DFT results

crystal & symmetry & functional & remark & result & expt. \\
\hline
Hf$_2$LuN$_2$ & R-3m, no. 166 & r²SCAN & - & formation energy -1.63 eV per atom & - \\
Co$_3$CrNaS$_5$ & R3m, no. 160 & r²SCAN & - & formation energy -0.79 eV per atom & - \\
CrThO3 & Pnma & r2SCAN+U & - & density 8.40 g/cm³; energy above competing phases 215 meV/atom & - \\
ordered Cs$_{0.5}$K$_{0.5}$SCN & P1, no. 1 & r²SCAN & - & density 2.42 g/cm³; energy above competing phases 56 meV/atom; cohesive energy 4.54 eV/atom & - \\
CaH$_4$N$_2$ & I4$_1$/amd, no. 141 & r2SCAN+rVV10 & - & magnetic moment 0.00 μB per atom & - \\
Al$_3$C$_3$Hf & P6$_3$/mmc, no. 194 & PBE & - & shear modulus 142.1 GPa; Young's modulus 340 GPa & - \\
YMnRh2 & Fm-3m & r²SCAN & - & density 8.58 g/cm³; cohesive energy 5.18 eV/atom; states at Fermi level 0.45 per eV per atom & - \\
BrFe$_2$Y$_2$ & P6$_3$/mmc, no. 194 & r²SCAN & the magnetic order is undecided & magnetic moment 0.00 μB per atom & - \\
LaCdAl2 & Cmcm & r²SCAN & - & volume 24.0 Å³ per atom & - \\
I$_{10}$La$_6$Pt & P-1, no. 2 & r2SCAN+rVV10 & - & density 5.38 g/cm³; cohesive energy 4.31 eV/atom & - \\
F$_8$V$_3$ & C2/m, no. 12 & r2SCAN+U & - & calculated least direct gap 0.17 eV & - \\
orthorhombic N$_2$SiZn & Pna2$_1$, no. 33 & r²SCAN & - & magnetic moment 0.00 μB per atom & - \\
ZnNi2F6 & P42/mnm & r²SCAN & - & shear modulus 41 GPa; Young's modulus 110 GPa & - \\
LaMnO$_3$ & Imma, no. 74 & r²SCAN & - & largest atomic moment 3.39 μB; magnetisation 0.78 T; size of the spin polarisation at Fermi level 100 %; lead of parallel spins over the best other order 25 meV per magnetic atom & LaMnO3 (perovskite, Pnma): ordered moment 3.9 μB (for Mn) \\
CsNiO & Cmcm, no. 63 & r²SCAN & - & volume 25.1 Å³ per atom & - \\
F$_4$Fe & P-1, no. 2 & PBE & - & magnetic moment 0.27 μB per atom & - \\